First-principles data

formula  case  method  remark  result
breaking of the Si-N bond in a cluster model of SiCN, Si(CH3)2(NH2)-NHSiH3, on reaction with OH⁻ in the aqueous phase  3 further explicit waters, etchant at 1 mol/L, associative path  B3LYP-D4/C-PCM  this method missed its lab check; ωB97M-V's Si-N barriers are far below those from measured etch rates  Gibbs energy rise at 25 °C (between the two points that set ωB97M-V's barrier) 100.4 kJ/mol
(OH + H)/AlN(10-10) (one Al-OH bond per top Al, one N-H bond per top N)  Si atom (in Cl3Si; bonded to 3 Cl, and to O of the surface) of reacted SiCl4 (split into Cl3Si (on O) and Cl (with no bond to the surface)), coverage 1.08 per nm²  PBEsol ΔSCF on r2SCAN+rVV10 geometries  not checked against measurements; the surface is metastable, as it has a lower form; other products may be lower  core-level Si 2p3/2 binding-energy shift (relative to Si bonded to 4 Cl in gaseous SiCl4) -2.44 eV
substitutional defect Se_Hf in an unsupported 1T-HfSe2 sheet one monolayer thick  -  hybrid DFT (HSE06)  -  most stable charge with Fermi level in mid gap 0.00 e; only stable charge 0.00 e
reaction Ru(CH2CHCHCH2)(PhEt)* → Ru(CH2CHCHCH)(PhEt)* + H* on Ru(0001) precovered with 7.5 NH per nm²  1.59 nm² cell, PhEt: ethylbenzene  RPBE//rev-vdW-DF2  -  energy of the transition state relative to the gas-phase reactant 2.96 eV; energy of the transition state less that on the clean surface, both relative to the gas 2.52 eV
an O vacancy with added S near the interface of amorphous HfO2 on amorphous In2O3  0.6 Å into the amorphous In2O3 from interface 1  hybrid DFT (HSE06)  one site in one model; this method missed its lab check  isotropic S-33 hyperfine coupling of the atom with the most spin (charge state +1) 41.3 MHz
a-HfO2/a-SiO2 interface with a nearby oxygen vacancy  0.3 Å into the amorphous HfO2 from interface 1, total charge 0, reaction: the O vacancy + H2 → 2 H on its cations  r2SCAN+rVV10  one path at one site in one model; the H2 is bound to the site; the reactants have a lower arrangement; not checked against measurements  forward barrier 0.19 eV; reaction energy (final less initial state) -1.18 eV
Sb⁺ + SH + 2e⁻ product channel in the electron ionization of gas-phase Sb(SH)  -  CCSD(T)//ωB97X-D3(BJ)  not checked against measurements; an atom's spin-orbit lowering may be too small  thermochemical threshold energy at 0 K 10.94 eV
a-HfO2/a-InGaZnO4 interface with a nearby oxygen vacancy  4.3 Å into the amorphous HfO2 from interface 1, at a site bonded to 3 Hf, Fermi level at the VBM of amorphous InGaZnO4, against O2 molecules  HISS  one site in one model; a nearby site is lower; a lower state of another sort isn't counted; includes a wider rearrangement of the stack; a lower structure may be missing; not checked against measurements  formation energy (charge +2) -3.23 eV
a shorted capacitor of wurtzite Al0.67Sc0.33N (0001) between Cu(111) electrodes  8 cation planes thick, ordered alloy with zigzag chains of the rarer cation, fcc Cu strained to fit the film, abrupt single-domain model  RPBE on r2SCAN+rVV10 geometries  the same calculation in HSE06 missed its lab check  electron barrier (interface that the polarization points away from) 1.46 eV; electron barrier (interface that the polarization points toward) 1.20 eV; hole barrier (interface that the polarization points away from) 1.44 eV; hole barrier (interface that the polarization points toward) 1.70 eV
reaction Ir(hfac)(CO)2* + O* → Ir(CF3C(O)CC(CF3)O)(CO)2* + OH* on Ir(211)  hfac: hexafluoroacetylacetonate  RPBE//rev-vdW-DF2  this method puts whole depositions too far uphill  reaction energy (each species adsorbed separately) 0.12 eV
amorphous WO3 with 4.1 OH/nm² (model of the native oxide on W)  bis(ethylcyclopentadienyl)ruthenium adsorbed on a full inhibitor layer of trimethoxy(propyl)silane (bound by Si(nPr)(OMe)3 + H* → SiC5H13O2* + CH4O; 2.0 per nm²), less one molecule per cell,, 1.46 nm² cell, gas at 10 Pa  transition-state theory on optB88-vdW//r2SCAN+rVV10  not checked against measurements; one patch of a glass that a learned potential made; with estimated vibrations  log10 of the equilibrium fractional coverage by the intact molecule, ignoring reactions (250 °C) -1.8
IrH(PF3)4 adsorbed on Al/Ir-terminated IrAl(110)  -  rev-vdW-DF2  this method missed its lab check on binding energies  harmonic free energy of adsorption at 10 Pa (200 °C) 0.82 eV; harmonic free energy of adsorption at 10 Pa (300 °C) 1.10 eV; harmonic free energy of adsorption at 10 Pa (400 °C) 1.37 eV
the gas-phase reaction Co(iPr-dad)2 → Co(CH3CH(CH3)NCHCHNH)(iPr-dad) + CH3CHCH2  iPr-dad: 1,4-diisopropyl-1,4-diazabutadiene  r2SCAN+rVV10//PBE0-D3(BJ)  not checked against measurements  reaction enthalpy at 298 K 91.0 kJ/mol
bimolecular surface reaction of Al(CH3)2 and MoO2Cl2 adsorbates to Al(CH3)2Cl and MoO2Cl adsorbates on the (111) face of molybdenum  -  harmonic transition-state theory on RPBE//rev-vdW-DF2  -  log10 of the backward rate constant in s⁻¹ (300 °C, per site at unit coverages) 5.2
amorphous HfO2 with 6.7 OH/nm²  reaction [C6H5N]H* + Hf(NEtMe)4 → [C6H5N]Hf(NEtMe)3* + HNEtMe (Hf(NEtMe)4 = tetrakis(ethylmethylamido)hafnium) at a full inhibitor layer of aniline (bound by aniline + OH* → C6H6N* + H2O; 4.2 per nm²), 1.19 nm² cell  rev-vdW-DF2//r2SCAN+rVV10  not checked against measurements; a higher saddle may lie on the way; an unconfirmed saddle; one patch of a glass that a learned potential made  transition-state energy (relative to the separated reactants) 1.71 eV
amorphous InGaZnO4 quenched at 270 K/ps  O atom (bonded to 1 Ga and 3 Zn; to 1 Ga and 2 Zn without the defect; 3.19 Å from the defect) at an O vacancy holding one H (charge +1; as H on metal; the missing O was bonded to 1 In and 2 Zn; nearest metals Zn at 1.8 Å, In at 2.2 Å, Zn at 2.3 Å, In at 2.8 Å and Ga at 3.1 Å)  DFT (r2SCAN)  not checked against measurements; a learned potential made the glass; includes a lasting rearrangement of the glass; without the cell's charged background, about 0.2 eV higher per unit of positive charge; with the core hole its sign may differ  initial-state O 1s binding-energy shift (relative to its element's mean in the defect-free film) 0.15 eV; initial-state O 1s binding-energy shift (relative to the same atom without the defect) 0.40 eV